| formula | system | method | remark | result |
|---|---|---|---|---|
| amorphous gallium zinc oxide with an atomic Ga:Zn ratio of 1:2 | Ga atom (neighbours O at 1.88, 1.91, 1.91, 1.98 and 2.01 Å; nearest metal Zn at 2.83 Å; 4.62 Å from the defect) at an O vacancy (charge +1; the missing O was bonded to 3 Ga and 1 Zn; nearest metals Ga at 1.7 Å, Ga at 1.9 Å, Ga at 2.3 Å, Zn at 2.4 Å and Ga at 3.1 Å) | LAK on r2SCAN geometries | a learned potential made the glass; this form is never the stable one in HSE06 | l = 0 component of the spin population in the atom's PAW augmentation sphere 0.002 electrons; p-electron spin moment of the atom within its PAW sphere 0.003 electrons; spin-up minus spin-down d occupation in the atom's PAW sphere 0.002 electrons |
| amorphous In-Ga-Zn oxide (In:Ga:Zn = 4:2:3) | In atom (neighbours O at 2.06, 2.11, 2.16, 2.18 and 2.26 Å; nearest metal In at 3.15 Å; 5.34 Å from the defect) at an O vacancy holding one H (charge 0; as H on metal; the missing O was bonded to 2 In and 1 Zn; nearest metals Zn at 1.8 Å, In at 1.8 Å, In at 3.3 Å, Ga at 3.5 Å and In at 3.5 Å) | HSE06 on r2SCAN geometries | a learned potential made the glass; it may ionize in a larger cell; this form is never the stable one in HSE06 | l = 0 component of the spin population in the atom's PAW augmentation sphere 0.003 electrons; p-electron spin moment of the atom within its PAW sphere 0.001 electrons; spin-up minus spin-down d occupation in the atom's PAW sphere 0.000 electrons |
| a-InGaZnO$_{4}$ cooled at a rate of 270 × 10¹² K/s | Ga atom (neighbours O at 1.79, 1.89 and 1.91 Å; nearest metal Zn at 2.69 Å; 1.82 Å from the defect) with the most spin in its sphere at an O vacancy holding one H (charge 0; as H on metal; the missing O was bonded to 1 In, 1 Ga and 2 Zn; nearest metals Ga at 1.8 Å, Zn at 1.9 Å, Zn at 2.2 Å, In at 2.4 Å and Zn at 3.4 Å) | HSE06 on r2SCAN geometries | a learned potential made the glass; it may ionize in a larger cell; this form is never the stable one in HSE06 | l = 0 component of the spin population in the atom's PAW augmentation sphere 0.069 electrons; p-electron spin moment of the atom within its PAW sphere 0.072 electrons; spin-up minus spin-down d occupation in the atom's PAW sphere 0.012 electrons |
| amorphous indium gallium zinc oxide with an atomic ratio of In:Ga:Zn = 4:1:1 | Ga atom (neighbours O at 1.83, 1.90 and 1.94 Å; nearest metal In at 2.66 Å; 3.15 Å from the defect) with the most spin in its sphere at an O vacancy holding one H (charge 0; as H on metal; the missing O was bonded to 3 In; nearest metals In at 1.9 Å, In at 2.3 Å, In at 2.8 Å, In at 3.1 Å and Ga at 3.1 Å) | HSE06 on r2SCAN geometries | a learned potential made the glass; the structure isn't a minimum in HSE06; this form is never the stable one in HSE06 | l = 0 component of the spin population in the atom's PAW augmentation sphere 0.055 electrons; p-electron spin moment of the atom within its PAW sphere 0.074 electrons; spin-up minus spin-down d occupation in the atom's PAW sphere 0.026 electrons |
| amorphous gallium zinc oxide with an atomic Ga:Zn ratio of 5:1 | H atom (neighbours Ga at 1.61 Å (which has 3 O), Ga at 2.03 Å (4 O); nearest O at 2.61 and 2.63 Å) at an O vacancy holding one H (charge 0; as H on metal; the missing O was bonded to 3 Ga; nearest metals Ga at 2.0 Å, Ga at 2.0 Å, Ga at 2.1 Å, Ga at 3.2 Å and Ga at 3.4 Å) | r²SCAN | a learned potential made the glass; it may ionize in a larger cell; this form is never the stable one in HSE06 | l = 0 component of the spin population in the atom's PAW augmentation sphere 0.006 electrons |
| amorphous indium gallium oxide with an atomic In:Ga ratio of 1:5 | O atom (neighbours Ga at 1.87 Å (which has 3 O), In at 2.13 Å (5 O), Ga at 2.15 Å (5 O), In at 2.23 Å (5 O); 3.27 Å from the defect) at an O vacancy holding one H (charge 0; as H on metal; the missing O was bonded to 1 In and 2 Ga; nearest metals Ga at 1.7 Å, In at 1.9 Å, Ga at 2.3 Å, Ga at 3.3 Å and In at 3.4 Å) | HSE06 on r2SCAN geometries | a learned potential made the glass; this form is never the stable one in HSE06 | l = 0 component of the spin population in the atom's PAW augmentation sphere 0.009 electrons; p-electron spin moment of the atom within its PAW sphere 0.059 electrons |
| amorphous In-Ga oxide (In:Ga = 2:1) | In atom (neighbours O at 2.04, 2.10, 2.11 and 2.14 Å; nearest metal Ga at 3.38 Å; 4.35 Å from the defect) at an O vacancy (charge +1; the missing O was bonded to 2 In and 1 Ga; nearest metals In at 2.0 Å, Ga at 2.0 Å, In at 2.0 Å, In at 3.5 Å and In at 3.9 Å) | r²SCAN | a learned potential made the glass; the structure isn't a minimum in HSE06; it may ionize in a larger cell; this form is never the stable one in HSE06 | l = 0 component of the spin population in the atom's PAW augmentation sphere 0.004 electrons; p-electron spin moment of the atom within its PAW sphere 0.001 electrons; spin-up minus spin-down d occupation in the atom's PAW sphere 0.000 electrons |
| amorphous indium gallium oxide with an atomic In:Ga ratio of 1:2 | Ga atom (neighbours O at 1.87, 1.88 and 1.95 Å; H at 2.19 Å; nearest metal Ga at 2.72 Å; 1.77 Å from the defect) with the most spin in its sphere at an O vacancy holding one H (charge 0; as H on metal; the missing O was bonded to 2 In and 2 Ga; nearest metals Ga at 1.8 Å, In at 2.0 Å, In at 2.3 Å, Ga at 2.5 Å and Ga at 3.7 Å) | LAK on r2SCAN geometries | a learned potential made the glass; it may ionize in a larger cell; this form is never the stable one in HSE06 | l = 0 component of the spin population in the atom's PAW augmentation sphere 0.197 electrons; p-electron spin moment of the atom within its PAW sphere 0.121 electrons; spin-up minus spin-down d occupation in the atom's PAW sphere -0.001 electrons |
| amorphous indium gallium zinc oxide with an atomic ratio of In:Ga:Zn = 2:3:1 | In atom (neighbours O at 2.12, 2.15, 2.17, 2.21 and 2.38 Å; H at 2.08 Å; nearest metal Ga at 2.92 Å; 2.08 Å from the defect) at an O vacancy with one H 3.3 Å away (charge 0; as H on metal; the missing O was bonded to 2 In, 1 Ga and 1 Zn; the metals nearest to the vacant site are In at 1.9 Å, In at 2.0 Å, In at 2.6 Å, In at 2.8 Å and Ga at 3.4 Å) | r²SCAN | a learned potential made the glass; this form is never the stable one in HSE06 | l = 0 component of the spin population in the atom's PAW augmentation sphere 0.001 electrons; p-electron spin moment of the atom within its PAW sphere 0.000 electrons; spin-up minus spin-down d occupation in the atom's PAW sphere 0.000 electrons |
| amorphous indium gallium zinc oxide with an atomic ratio of In:Ga:Zn = 1:3:6 | Ga atom (neighbours O at 1.83, 1.86 and 1.92 Å; H at 1.59 Å; nearest metal Zn at 3.02 Å; 1.59 Å from the defect) at an O vacancy holding one H (charge 0; as H on metal; the missing O was bonded to 2 Ga and 2 Zn; nearest metals Ga at 1.8 Å, Ga at 2.1 Å, Zn at 2.5 Å, Zn at 2.9 Å and Zn at 2.9 Å) | LAK on r2SCAN geometries | a learned potential made the glass; this form is never the stable one in HSE06 | l = 0 component of the spin population in the atom's PAW augmentation sphere 0.011 electrons; p-electron spin moment of the atom within its PAW sphere 0.015 electrons; spin-up minus spin-down d occupation in the atom's PAW sphere 0.001 electrons |
| amorphous gallium zinc oxide with an atomic Ga:Zn ratio of 1:1 | O atom (neighbours Ga at 1.83 Å (which has 4 O), Ga at 1.86 Å (4 O), Zn at 2.09 Å (3 O); 3.44 Å from the defect) at an O vacancy holding one H (charge 0; as H on metal; the missing O was bonded to 1 Ga and 3 Zn; nearest metals Zn at 1.8 Å, Ga at 1.9 Å, Zn at 1.9 Å, Zn at 2.0 Å and Zn at 3.7 Å) | LAK on r2SCAN geometries | a learned potential made the glass; it may ionize in a larger cell; this form is never the stable one in HSE06 | l = 0 component of the spin population in the atom's PAW augmentation sphere 0.009 electrons; p-electron spin moment of the atom within its PAW sphere 0.037 electrons |
| amorphous indium gallium zinc oxide with an atomic ratio of In:Ga:Zn = 5:1:6 | Zn atom (neighbours O at 1.86, 1.88 and 1.94 Å; nearest metal In at 2.97 Å; 4.1 Å from the defect) at an O vacancy holding one H (charge 0; as H on metal; the missing O was bonded to 1 In, 1 Ga and 1 Zn; nearest metals Ga at 2.0 Å, In at 2.1 Å, Zn at 2.5 Å, Zn at 3.3 Å and Zn at 3.7 Å) | LAK on r2SCAN geometries | a learned potential made the glass; it may ionize in a larger cell; this form is never the stable one in HSE06 | l = 0 component of the spin population in the atom's PAW augmentation sphere 0.002 electrons; p-electron spin moment of the atom within its PAW sphere 0.015 electrons; spin-up minus spin-down d occupation in the atom's PAW sphere 0.018 electrons |